Bi6O27Ru8Zn2 (No. 5), double counting: fixed, bands: r2scan, kelvin: 600; r²SCAN+DMFT at 600 K with a fixed double counting; magnetic-ion contribution to the states at the poorer edge of the DMFT gap (0 if there is no gap or a wide band sets it) 0.00 %
GeMn5 (No. 2); r2SCAN; max. atomic moment 3.68 Bohr magnetons; μ_0M_s 0.00 T; abs((N_↑ − N_↓)/(N_↑ + N_↓)) at E_F 0.00 %; magnetic energy difference ΔE = E_other − E_FM (lowest-energy other order) -173 meV per magnetic atom
Co2GaNd2 (No. 71); r2SCAN; bulk modulus K 74 GPa
Co2FeMn (No. 123), (111)-oriented surface; r2SCAN; specific surface energy 2.64 J/m²
AgZn2AlS4 (I-4), (103) surface; r2SCAN; specific surface energy 0.61 J/m²
Hf2InNb (No. 225); r2SCAN; shear elastic modulus 47 GPa; Young's modulus E 126 GPa
Al3Fe3Sn2 (No. 2); r2SCAN; atomic volume 15.6 Å³ per atom
AsInSZn (No. 160); r²SCAN+rVV10; mass density 4.97 g cm⁻³; energy above the convex hull of competing phases 114 meV per atom; cohesive energy per atom 3.17 eV per atom
Fe7Li5O12 (No. 10); r²SCAN+U; max. atomic moment 4.01 Bohr magnetons; μ_0M_s 1.30 T; magnetic energy difference ΔE = E_other − E_FM (lowest-energy other order) -22 meV per magnetic atom
Cd5S4Te (No. 82); r²SCAN+rVV10; bulk modulus K 58 GPa
Mn6Sn6Y (No. 191); r2SCAN; shear elastic modulus 47 GPa; Young's modulus E 111 GPa
Se2Si (No. 14); r²SCAN+rVV10; bulk modulus K 15 GPa
D019 Fe3Ge; PBEsol+DMFT at 600 K with a fixed double counting, paramagnetic; gap in the paramagnetic DMFT spectral function 0.0 eV; mass enhancement m*/m from DFT+DMFT 4.01; γ_DMFT per f.u. 118.0 mJ/(mol K²); largest DMFT instantaneous local moment m_inst along the spin quantisation axis 2.24 Bohr magnetons; maximum persistent local magnetic moment along one axis in the paramagnetic state (DMFT) 1.58 Bohr magnetons
κ-AlCCo3 (No. 221); r2SCAN; bulk modulus K 224 GPa
AuBa2In3 (No. 8); the RPA on formation and cohesion (on r²SCAN's orbitals); RPA atomization energy per atom 2.95 eV per atom
FeGaMn (No. 194), (11-24)-oriented surface; r2SCAN; work function Φ 4.29 eV